First-principles data

We ran rev-vdW-DF2 on the reaction Ti(CH2)(CH3)* → Ti(CH3)* + CH2* on Si/Ti-terminated C54-TiSi2(131) (axes a < b < c) (remark: the saddle has no imaginary mode on a rigid slab) and found that its length of the breaking Ti-C bond in the transition state is 3.05 Å, its net atomic Bader charges summed over the adsorbate in the transition state is -0.60 e and its ZPE difference between transition state and initial state is 0.03 eV. When the reaction Ti(CH3)Cl3* + H* → TiCl3* + CH4* on Al-terminated γ-TiAl(110) precovered with 8.8 H per nm² (1.37 nm² surface supercell) is calculated with rev-vdW-DF2, the length of the breaking Ti-C bond in the transition state is 2.27 Å, the d(C–H) at the transition state for the incipient bond is 1.48 Å, the imaginary frequency of the transition state (magnitude, rigid slab) is 928 1/cm, the net atomic Bader charges summed over the adsorbate in the transition state is -1.56 e and the ZPE difference between transition state and initial state is -0.02 eV.